Computed values

With SG4, we obtain for cubic ordered V3As0.75P0.25 (Fm-3) a formation energy of -0.60 eV atom⁻¹.
Calculations on orthorhombic silver aluminium selenide (Amm2) with r2SCAN yield a formation energy of -0.59 eV atom⁻¹.
Calculations on rhombohedral La2SiBr2 (R-3m) with RPA@r2SCAN yield a formation energy of -1.61 eV atom⁻¹.
With PBEsol, we obtain for Sn2Hg2SSeTe2 (R3m) a formation energy of -0.22 eV atom⁻¹.